DFT results

PBEsol predicts that the Sb_{Hf}^× defect in Hf2GaSb3 (P-4m2, #115) (24-atom supercell, elemental reference states) has a formation energy E_f of 3.13 eV. PBEsol gives the V_{Si}^× defect in BaLaAl2Si2 (P6/mmm, #191) (36-atom supercell, elemental reference states) a formation energy E_f of 0.52 eV. LDA predicts that a neutral As vacancy (next to 4 Al) in Ga2Al2As3Sb (R3m) (32-atom cell, from the pure elements) (remark: doubtful: it includes the strain energy of another functional's geometry) has a formation energy E_f of 3.85 eV. PBEsol gives the Ti_{Ga}^× defect in Ti2GaAs3 (P-6m2, #187) (24-atom supercell, elemental reference states) a formation energy E_f of -1.78 eV. SevenNet-0 (machine-learned potential) gives the F_{i}^× defect in layered alpha-LiAlO2 (-0.75% equibiaxial strain in (0001) ∥ cubic {111}, supercell size: 28 atoms, pure elemental reservoirs) a formation energy E_f of 1.15 eV. MACE-MPA-0 (machine-learned potential) gives the V_{Pt}^× defect in PtPdSe2S2 (P21, #4) (24-atom supercell, elemental reference states) (remark: doubtful: it includes the strain energy of another functional's geometry) a formation energy E_f of 1.40 eV. PBE+rVV10L predicts that the V_{O}^× defect (6-fold site) in BaPbZr2O6 (Amm2, #38) (30-atom supercell, elemental reference states) (remark: doubtful: it includes the strain energy of another functional's geometry) has a formation energy E_f of 6.31 eV. r2SCAN predicts that the V_{Ti}^× defect (site 3 of 3) in Nb3Ti5Si8 (Cmmm, #65) (32-atom supercell, elemental reference states) has a formation energy E_f of 2.11 eV. PBE gives the Ag_{Al}^× defect in AgAl (R-3m, #166) (32-atom supercell, Ag-rich conditions) (remark: doubtful: it includes the strain energy of another functional's geometry) a formation energy E_f of -0.12 eV. LDA predicts that the V_{Se}^× defect (next to 3 Bi and 3 Sb) in a sheet of BiSbSe3 (35-atom supercell, elemental reference states) has a formation energy E_f of 1.79 eV. PBE+D4 predicts that the O_{i}^× defect in CsCaH3 (R-3m, #166) (45-atom supercell, -1% in-plane biaxial strain, (111)-oriented in the ordered crystal's frame, pure-element reservoirs) (remark: doubtful: it includes the strain energy of another functional's geometry) has a formation energy E_f of -3.54 eV. MACE-MPA-0 (machine-learned potential) gives the Li_{i}^× defect in Ba2SrTi3O9 (P4mm, #99) (30-atom supercell, elemental reference states) a formation energy E_f of 0.66 eV. PET-OMat-S (machine-learned potential) gives a neutral K vacancy (10-fold site) in K2BaSi4 (Ima2) (28-atom cell, from the pure elements) a formation energy E_f of 0.54 eV. r2SCAN predicts that the V_{Ta}^× defect in a sheet of TaSe2 (36-atom supercell, Se-rich conditions) (remark: doubtful: it includes the strain energy of another functional's geometry) has a formation energy E_f of 0.00 eV. PET-OMat-S (machine-learned potential) predicts that the N_{i}^× defect in Na3In (I4/mmm, #139) (32-atom supercell, Na-rich conditions) has a formation energy E_f of 0.43 eV. r2SCAN predicts that the Ga_{i}^× defect in MAX-phase Nb2GaC (32-atom supercell, elemental reference states) (remark: doubtful) has a formation energy E_f of 1.22 eV.